First-principles data

We ran r2SCAN on HSE06 geometries on germanium at the aluminum position in alpha-aluminium oxide (R-3c) (charge -2, spin 1/2, about C3 symmetry, nucleus: Al with 6 O at 1.84 to 2.00 Å, 4.52 Å from the atom with the most spin, mean of 3 alike) (remark: this charge is never the stable one; the isotropic part lacks core polarization) and found that its ²⁷Al Fermi contact coupling A_iso is 6.74 MHz and its axial hyperfine coupling constant b of ²⁷Al with A∥ = a + 2b is 0.59 MHz.
When a complex of hydrogen at an interstitial site and the aluminum vacancy in aluminium nitride (charge 0, spin 1, about Cs symmetry, nucleus: Al with 4 N at 1.83 to 1.92 Å, 3.15 Å from the atom with the most spin, mean of 2 alike) is calculated with PBEsol on HSE06 geometries (remark: the isotropic part lacks core polarization), the ²⁷Al Fermi contact coupling A_iso is -5.79 MHz and the axial hyperfine coupling constant b of ²⁷Al with A∥ = a + 2b is -0.34 MHz.